r²SCAN predicts that tetragonal Nb2MoCr (space group P4/mmm, #123) has a states at the Fermi level of 0.79 per eV per atom.
r²SCAN gives Sc3CoAl5 (space group Amm2) a calculated band gap of 0.00 eV.
r²SCAN predicts that orthorhombic Ca2MgCu2 (space group Immm, #71) has an absorption of a small sphere in water (400 to 700 nm) of 38 μm²/μm³ and an absorption of a small sphere in water (700 to 1350 nm) of 3.9 μm²/μm³.
r²SCAN gives orthorhombic Hf2Ni2Ga (space group Cmmm, #65) an interband ε2 (0.5 eV) of 64, an interband ε2 (0.75 eV) of 45, an interband ε2 (1 eV) of 32, an interband ε2 (1.25 eV) of 28, an interband ε2 (1.5 eV) of 19 and an interband ε2 (2 eV) of 15.